Computed values

surface reaction CH₃C(CH)CHC(CH₃)CH₂O(ads) + O(ads) → CH₃C(C)CHC(CH₃)CH₂O(ads) + OH(ads) on Ru(101̄1) | rev-vdW-DF2 | transition-state C–H bond length for the bond being broken 1.37 Å | d(H–O) at the transition state for the incipient bond 1.34 Å | rigid-slab imaginary frequency at the first-order saddle point, given as a positive number 1560 1/cm | total net Bader charge of the adsorbed species in the TS geometry -1.73 e | E_ZPE(TS) − E_ZPE(IS) -0.15 eV